DFT results

Compound & Space group & System & Theory & Result \\
\hline
InTi$_3$ & Cmcm & - & r²SCAN & density 5.967 g/cm³; mean distance to the nearest neighbour 2.928 Å; lattice constant a 5.899 Å; lattice constant b 10.22 Å; lattice constant c 4.771 Å; mean distance from the In site to its 12 nearest neighbours 2.944 Å \\
SiCl$_3$At & Pmn2$_1$ & - & r²SCAN+D3(BJ) & electron effective mass 0.86 m_e \\
Zn$_4$AuPt$_3$ & P4/mmm & +0.5% uniaxial deformation along [100] & MACE-MPA-0 (machine-learned potential) & volume 15 Å³/atom \\
NbW3Se6Te2 & P-6m2 & +1.6% uniaxial strain along [1-100], other dimensions held & HSE06+D3(BJ) & density of states within about 0.4 eV of the Fermi level 0.198 states/eV per atom \\
RhSrO$_3$ & P6$_3$/mmc & - & PBEsol+DMFT & calculated band gap 0.0 eV \\
In$_2$La$_2$SeS$_5$ & Cm & - & rev-vdW-DF2 & volume 27 Å³/atom \\
Mo$_3$W$_2$Ta$_3$ & Immm & +2.4% uniaxial deformation along [010] & r²SCAN & lattice constant a 3.188 Å; lattice constant b 4.634 Å; lattice constant c 18.01 Å; density 14.96 g/cm³; mean distance to the nearest neighbour 2.720 Å; shortest distance from W to its first shell of neighbours 2.676 Å \\
In2ZrCl6 & P-31m & at 1.5 GPa & HSE & calculated band gap 2.6 eV \\
RbY2TlSe4 & P-6m2 & +1% biaxial strain in the (11-20) plane & HSE & strain normal to the (11-20) plane -0.622 % \\
Be2F3I & Cm & - & mBEEF & calculated band gap 5.6 eV \\
Mo$_{10}$B$_4$AsP & I422 & - & r²SCAN & lattice constant a 6.013 Å; lattice constant c 11.14 Å; density 9.140 g/cm³; mean distance to the nearest neighbour 2.281 Å; shortest distance from As to its first shell of neighbours 2.594 Å; longest distance from As to its first shell of neighbours 2.788 Å \\
C$_6$H$_3$F$_3$ & C2/c & P = 1 GPa & MN12-SX & calculated smallest direct gap 5.666 eV \\